Computed values

## low-cristobalite SiO<sub>2</sub>(101) (single-silanol coverage: 4.9 nm⁻²), band of the O-H stretch of OH bonded to two Hf (one mode per cell) at the reacting site after the step Hf-O-H* + HfCl4 → Hf-O-HfCl3* + HCl (earlier: HfCl4 binds at O-H and loses Cl as HCl, then H2O replaces the grafted group's Cl with OH, releasing HCl (three times)), 1.6 nm² cell
rev-vdW-DF2 results
remark: the product may have lower forms
mean length of the stretching bonds: 0.973 Å

## PF<sub>3</sub> on Al/Ni-terminated NiAl(110) in the presence of preadsorbed Al(CH<sub>3</sub>) (4.9 × 10¹⁴ cm⁻²), 1.64 nm² cell
rev-vdW-DF2 results
remark: this method missed its lab check on clean surfaces
adsorption energy (negative if bound): -1.10 eV

## clean ruthenium (0001) surface, reaction RuCp2 → C10H9Ru* + H* (by C-H scission; RuCp2 = bis(cyclopentadienyl)ruthenium) at a full inhibitor layer of bis(dimethylamino)dimethylsilane (bound by SiMe2(NMe2)2 → SiC6H17N2* + ½ H2; 1.9 per nm²), less one molecule per cell,, 1.57 nm² cell, gas at 10 Pa
transition-state theory on rev-vdW-DF2//r²SCAN+rVV10 results
remark: not checked against measurements; assumes that the H is carried off; from a constrained structure, not a true saddle; the top may be a constrained point on the way into the layer; with estimated vibrations
log10 of the net rate per site in s⁻¹, ignoring competing reactions (150 °C): 4.2
log10 of the net rate per site in s⁻¹, ignoring competing reactions (250 °C): 4.1
log10 of the net rate per site in s⁻¹, ignoring competing reactions (350 °C): 3.7

## Au-Al compound AuAl<sub>2</sub> in Fm-3m, Al self-interstitial (Al<sub>i</sub>)
RPBE + transition-state theory with r²SCAN vibrations results
remark: the same calculation in r2SCAN missed its lab check on diffusion in compounds
log10 of the defect's own diffusion coefficient in cm²/s at 300 °C: -9.3

## SO<sub>2</sub>⁻ formation by gas-phase elimination of atomic Cl from SO<sub>2</sub>Cl⁻
ωB97M-V//ωB97X-D3(BJ) results
remark: not checked against measurements
dissociation energy at 0 K: 3.44 eV

## gas-phase reaction SiH3(OtBu) → SiH2 + tBuOH
ωB97M-V//PBE0-D3(BJ) results
remark: not checked against measurements
activation enthalpy at 298 K (one step): 312.4 kJ/mol
Gibbs energy of activation at 298 K and 1 bar (one step): 312 kJ/mol
Gibbs energy of activation at 500 K and 1 bar (one step): 312 kJ/mol
Gibbs energy of activation at 700 K and 1 bar (one step): 311 kJ/mol

## polar orthorhombic (Pca21) Hf<sub>0.5</sub>Zr<sub>0.5</sub>O<sub>2</sub> with Al on 12.5% of the cation sites and Ta on 12.5% of the cation sites, stress-free, one quasi-random Hf12Zr12Al4Ta4O64 cell, single domain, axis 1 the long one and 3 along the polarization as counted from fluorite
r2SCAN results
remark: not checked against measurements; the polar phase is strongly distorted
piezoelectric constant e31: -5.60 C/m²
piezoelectric constant e32: -2.39 C/m²
piezoelectric constant e15: -0.86 C/m²
piezoelectric constant e24: -0.13 C/m²

## the 180° domain wall on (10-10) in wurtzite AlN, the zigzag inversion boundary IDB*, at -4% biaxial strain across the polar axis
r²SCAN+rVV10 results
remark: this method missed its lab check
expansion across the wall: 2 pm

## Mo(100) with one top-layer Mo atom replaced by W
RPBE on rescaled rev-vdW-DF2 geometries results
remark: the same calculation in rev-vdW-DF2 missed its lab check on pure metals; a whole plane shifted sideways, so it may depend on the slab's size
substitution energy (W taken from solid W, Mo returned to solid Mo): 0.40 eV
segregation energy (from the like site 4.6 Å deep, negative if this site is favored): 0.38 eV

## amorphous InGaZnO<sub>4</sub> (a-InGaZnO<sub>4</sub>), In atom (bonded to 5 O; to 4 O without the defect; 2.42 Å from the defect) at interstitial H (charge -1; as a hydroxyl; nearest metals In at 2.4 Å, Zn at 2.5 Å, Ga at 2.6 Å, Zn at 2.9 Å and In at 3.0 Å)
r2SCAN results
remark: such values missed their lab check, which had only other elements; a learned potential made the glass; the structure isn't a minimum in HSE06; it may ionize in a larger cell; metals trap two of the electrons, and in HSE06 such forms are almost never as stable as charge +1
quadrupole coupling C_Q of ¹¹⁵In: -314 MHz
field-gradient asymmetry η: 0.86

## gaseous GeMeCl3⁻, doublet, anion of: trichloro(methyl)germane
ωB97X-D3(BJ) results
Ge-C distance: 1.966 Å
shortest Ge-Cl distance (center to ligand): 2.236 Å
longest Ge-Cl distance (center to ligand): 2.389 Å
smallest C-Ge-Cl angle: 96 degrees
largest C-Ge-Cl angle: 101 degrees
smallest Cl-Ge-Cl angle: 102 degrees

## an isolated pair of neutral S and La atoms, lowest electronic state found, relative to the separate atoms
scalar-relativistic Hartree-Fock results
remark: not checked against measurements
interaction energy (2 Å apart): -1.276 eV
interaction energy (2.2 Å apart): -3.233 eV